Formula	Space group	Theory	Remark	Formation energy [eV per atom]
hexagonal Cu₆ZnGe	P6̄m2	r2SCAN+SOC	-	-0.03
tetragonal MgYLa₂O	P4/mmm	MACE-MPA-0 (machine-learned potential)	-	-1.25
monoclinic InAl₂P₂Bi	Cm	r2SCAN+D3(BJ)	doubtful: it includes the strain energy of another functional's geometry	-0.35
tetragonal Au₂TiAl	P4/mmm	MS1	-	-0.61